Computed values

| compound | symmetry | system | functional | remark | integrated spin magnetization in the atom's Voronoi volume [electrons] |
|---|---|---|---|---|---|
| A-type La2O3 | - | Al-vacancy pair (Al_La–Vac_O), charge -1, spin 1/2, on the O site with 4 La at a mean 2.39 Å, about Cs symmetry, nucleus: La with 7 O at 2.36 to 2.83 Å, 3.79 Å from the atom with the most spin, mean of 2 alike | PBEsol on HSE06 geometries | - | 0.034 |
| 4H-SiC | - | Os atom occupying a Si lattice site (Os_Si), 4H polytype, charge +2, spin 1, on the quasi-cubic site of Si, about C3v symmetry, nucleus: C with 4 Si at 1.88 to 1.89 Å, 4.8 Å from the atom with the most spin, mean of 3 alike | r2SCAN on HSE06 geometries | - | 0.010 |
| diamond cubic Si | - | Au-Fe pair (Au_Si–Fe_i), charge +1, spin 1, about Cs symmetry, nucleus: Si with 4 Si at 2.35 to 2.36 Å, 4.94 Å from the atom with the most spin | r2SCAN on HSE06 geometries | may be spin-contaminated | -0.020 |
| beta-Ga2O3 | - | F-Ti pair (F_O–Ti_Ga), charge +1, spin 1/2, on the O site with 3 Ga at a mean 1.91 Å and the Ga site with 6 O at a mean 2.00 Å, about C1 symmetry, nucleus: Ti with 5 O at 1.95 to 2.14 Å and 1 F at 2.14 Å, part of the defect and with the most spin | r2SCAN on HSE06 geometries | - | 0.896 |
| monoclinic ZrO2 | - | Cl-Hf pair (Cl_O–Hf_Zr), charge 0, spin 1/2, on the O site with 3 Zr at a mean 2.09 Å, about C1 symmetry, nucleus: Zr with 7 O at 2.03 to 2.32 Å, 4.02 Å from the atom with the most spin | DD-PBE0 on HSE06 geometries | - | 0.024 |
| HfSiO4 | I41/amd | F on O's site next to a vacancy of O, charge -2, spin 1/2, about Cs symmetry, nucleus: Hf with 6 O at 2.09 to 2.33 Å and 1 F at 2.23 Å, 3.4 Å from the atom with the most spin | PBEsol on HSE06 geometries | - | 0.042 |
| monoclinic HfO2 | P21/c | Nb on Hf's site next to Y on Hf's site, charge +1, spin 1/2, about C1 symmetry, nucleus: Hf with 7 O at 2.06 to 2.18 Å, 2.16 Å from the atom with the most spin | r2SCAN on HSE06 geometries | - | -0.015 |
| tetragonal rutile SnO2 | - | Ni atom occupying a Sn lattice site (Ni_Sn), charge +1, spin 1/2, about C2v symmetry, nucleus: Sn with 6 O at 2.05 to 2.11 Å, 4.13 Å from the atom with the most spin, mean of 4 alike | r2SCAN on HSE06 geometries | - | -0.001 |
| c-In2O3 | - | Mo-F pair (Mo_In–F_i), charge 0, spin 1, on the In site with 6 O at a mean 2.19 Å, about C1 symmetry, nucleus: Mo with 6 O at 1.96 to 2.17 Å and 1 F at 2.07 Å, part of the defect and with the most spin | r2SCAN on HSE06 geometries | - | 1.612 |
| zinc-blende InP | F-43m | N-H pair (N_P–H_i), charge 0, spin 1/2, about C3v symmetry, nucleus: P with 4 In at 2.56 to 2.57 Å, 8.77 Å from the atom with the most spin, mean of 6 alike | PBEsol on HSE06 geometries | - | 0.003 |
| 3C-GaP | - | Cd-H pair (Cd_Ga–H_i), charge -1, spin 1/2, about C3v symmetry, nucleus: Ga with 4 P at 2.36 to 2.37 Å, 2.97 Å from the atom with the most spin, mean of 3 alike | r2SCAN on HSE06 geometries | this charge is never the stable one | 0.005 |
| C | Fd-3m | Zr on C's site, charge +1, spin 1/2, about Cs symmetry, nucleus: C with 4 C at 1.51 to 1.55 Å, 2.19 Å from the atom with the most spin, mean of 2 alike | r2SCAN on HSE06 geometries | - | 0.012 |